We ran HSE06 on r2SCAN geometries on an In atom (bonded to 5 O; 3.54 Å from the defect) at an O vacancy holding one H (charge -1; as H on metal; the missing O was bonded to 1 In, 1 Ga and 1 Zn; nearest metals Ga at 1.4 Å, In at 1.7 Å, Zn at 2.2 Å, Zn at 3.3 Å and In at 3.5 Å) in amorphous InGaZnO4 (remark: such values missed their lab check, which had only other elements; a learned potential made the glass; metals trap two of the electrons, and in HSE06 such forms are almost never as stable as charge +1) and found that its QCC C_Q for In-115 is -198 MHz.